Computed values

AlGaK₂Te₄ [I4̄2m, no. 121]; r2SCAN+rVV10; mean refractive index change per unit pressure 51.80 10⁻³ per GPa; highest photoelastic stress coefficient 39.54 per TPa; max. AOFM for longitudinal acoustic waves 86.45 10⁻¹⁵ s³/kg; Brillouin figure (n⁷p²/ρv)_max 1683 10⁻⁹ m² s/kg
K2PbMgI6 [P312]; r2SCAN+rVV10; mean refractive index change per unit pressure 78.26 10⁻³ per GPa; highest photoelastic stress coefficient 40.73 per TPa; max. AOFM for longitudinal acoustic waves 292.5 10⁻¹⁵ s³/kg; Brillouin figure (n⁷p²/ρv)_max 668.6 10⁻⁹ m² s/kg
Br₆HgTl₄ [P4/mnc, no. 128]; r2SCAN+rVV10; mean refractive index change per unit pressure 64.52 10⁻³ per GPa; highest photoelastic stress coefficient 54 per TPa; max. AOFM for longitudinal acoustic waves 222.46 10⁻¹⁵ s³/kg; Brillouin figure (n⁷p²/ρv)_max 1166.3 10⁻⁹ m² s/kg
BrCaS₂Sb [Pnma, no. 62]; r2SCAN; mean refractive index change per unit pressure 40.14 10⁻³ per GPa; highest photoelastic stress coefficient 47.62 per TPa; max. AOFM for longitudinal acoustic waves 111.38 10⁻¹⁵ s³/kg; Brillouin figure (n⁷p²/ρv)_max 3688.2 10⁻⁹ m² s/kg